Calculated properties

Crystal  Symmetry  Case  Theory  Calculated band gap [eV]
Ge2As2Te5  P-3m1  +1.2% biaxial strain in the (0001) plane  HSEsol  0.5
orthorhombic MoWS6  Amm2, no. 38  -  RPBE  0.0